Simulation summary

S₃Sn₂Te (space group P3m1) by r²SCAN-L -> mean density of states in a window of roughly ±0.4 eV centred on EF 0.211 states/eV per atom
AlCaCuZn (space group R3m) by AM05 -> mean density of states in a window of roughly ±0.4 eV centred on EF 0.422 states/eV per atom
AuCa₂Pd (space group P4/mmm), neutral vacant Au site, 32-atom supercell by GGA-PBEsol -> mean density of states in a window of roughly ±0.4 eV centred on EF 0.459 states/eV per atom
CGe₄Si (space group I4̄m2), neutral Si interstitial, 30-atom supercell by TPSS -> mean density of states in a window of roughly ±0.4 eV centred on EF 0.071 states/eV per atom
N₃Sc₂Y (space group P3̄m1), neutral vacant N site (next to 6 Sc), 24-atom supercell by WC -> mean density of states in a window of roughly ±0.4 eV centred on EF 0.177 states/eV per atom
AgAu₁₁Nb₄ (space group Fmm2), two dopants in close proximity by r²SCAN -> mean density of states in a window of roughly ±0.4 eV centred on EF 0.519 states/eV per atom, pair interaction energy E_int (negative values indicate attraction) 0.042 eV
As₃Ir₆SiSr (space group P6̄m2) by GGA-PBEsol -> mean density of states in a window of roughly ±0.4 eV centred on EF 0.407 states/eV per atom
In₃Sb₂Sc₃Te₄ (space group P1̄) by WC -> mean density of states in a window of roughly ±0.4 eV centred on EF 0.317 states/eV per atom
GeIrPr (space group Pnma) by r²SCAN -> mean density of states in a window of roughly ±0.4 eV centred on EF 0.812 states/eV per atom, spin polarisation in the vicinity of the Fermi level 54.61 %, maximum local spin moment 2.050 μB
CaCu3Se3 (space group R-3), Mg substituting for Ca, 1 in 4 by vdW-DF2 -> mean density of states in a window of roughly ±0.4 eV centred on EF 0.604 states/eV per atom
B₂CoMg₂Rh₅ (space group P4/mbm), neutral vacant Mg site, 40-atom supercell by HSE -> mean density of states in a window of roughly ±0.4 eV centred on EF 0.265 states/eV per atom, maximum local spin moment 2.476 μB
MoNb₂Se₂Te₄ (space group P3m1), P substituting for Se (site 2 of 2), P doping level: 12.5% by HSE (remark: doubtful: the cells may differ in a second way, such as a distortion that only some of them made, so their differences needn't come from the stated change) -> mean density of states in a window of roughly ±0.4 eV centred on EF 0.491 states/eV per atom
FeSiTa (space group Pnma), Ti substituting for Ta, on 1 of 8 sublattice sites by r²SCAN -> mean density of states in a window of roughly ±0.4 eV centred on EF 0.630 states/eV per atom
Ba2Pd4GaSb3 (space group P-4m2), neutral Ga-on-Pd antisite (site 2 of 3), 30-atom cell by HSE -> mean density of states in a window of roughly ±0.4 eV centred on EF 0.395 states/eV per atom
GeIn₂SnTe₄ (space group P2/m), Sb substituting for Ge, on 1 of 4 sublattice sites by HSE -> mean density of states in a window of roughly ±0.4 eV centred on EF 0.345 states/eV per atom
CuLaO₃ (space group R3̄c), Sb substituting for Cu, on 1 of 8 sublattice sites by GGA-PBEsol -> mean density of states in a window of roughly ±0.4 eV centred on EF 0.284 states/eV per atom
Ni₂Si (dinickel silicide) (space group P6̄2m) by r²SCAN (remark: doubtful: the average over energy may be far from the value at the Fermi level itself, and can even change the other way) -> mean density of states in a window of roughly ±0.4 eV centred on EF 0.400 states/eV per atom
Sr2Rh2GeSi (space group P4mm), neutral Rh vacancy, 24-atom cell by vdW-DF3-opt2 -> mean density of states in a window of roughly ±0.4 eV centred on EF 0.607 states/eV per atom
CoRhZr₄ (space group I422), neutral H in an interstitial position, 24-atom supercell by HSE -> mean density of states in a window of roughly ±0.4 eV centred on EF 0.823 states/eV per atom
AuCu₅Pt₆ (space group Immm) by HSE -> mean density of states in a window of roughly ±0.4 eV centred on EF 0.517 states/eV per atom
Ag₃BiTe₄ (space group C2/m), S substituting for Te (next to 4 Ag and 2 Bi), on 1 of 12 sublattice sites by HSE -> mean density of states in a window of roughly ±0.4 eV centred on EF 0.351 states/eV per atom
LaPdSiZn₂ (space group Imm2), In substituting for Si, In doping level: 11.1% by rev-vdW-DF2 -> mean density of states in a window of roughly ±0.4 eV centred on EF 0.506 states/eV per atom
TaSe3 (space group P21/m), Au substituting for Ta (site 1 of 2), 1 in 12 by r²SCAN+rVV10 -> mean density of states in a window of roughly ±0.4 eV centred on EF 0.243 states/eV per atom
Hf₃Te₂ (space group I4/mmm), Se substituting for Te, on 1 of 10 sublattice sites by HSE06+D3(BJ) -> mean density of states in a window of roughly ±0.4 eV centred on EF 0.367 states/eV per atom
AgScSn (space group P6₃mc), Sb substituting for Sn, on 1 of 12 sublattice sites by WC -> mean density of states in a window of roughly ±0.4 eV centred on EF 0.345 states/eV per atom
Al₂Au₈Mg (space group P1̄), neutral vacant Al site, 33-atom supercell by r²SCAN -> mean density of states in a window of roughly ±0.4 eV centred on EF 0.267 states/eV per atom
Ag₉Cu (space group P2/m) by WC -> mean density of states in a window of roughly ±0.4 eV centred on EF 0.259 states/eV per atom
PdRuV₆ (space group Pm3̄), neutral Ru antisite on the vanadium site, 32-atom supercell by r²SCAN -> mean density of states in a window of roughly ±0.4 eV centred on EF 0.917 states/eV per atom
Hf₆MnZn₅ (space group Immm) by GGA-PBEsol -> mean density of states in a window of roughly ±0.4 eV centred on EF 0.488 states/eV per atom
Ag (space group Fm-3m), Pb substituting for Ag, 1 in 27 by HSE (remark: doubtful) -> mean density of states in a window of roughly ±0.4 eV centred on EF 0.246 states/eV per atom
AlAu₃Sr₂Zn₄ (space group C222), Hg substituting for Au (5-fold site), on 1 of 9 sublattice sites by N12 -> mean density of states in a window of roughly ±0.4 eV centred on EF 0.442 states/eV per atom
Ni₇Ti₅ (space group P3̄m1) by r²SCAN+rVV10 -> mean density of states in a window of roughly ±0.4 eV centred on EF 1.173 states/eV per atom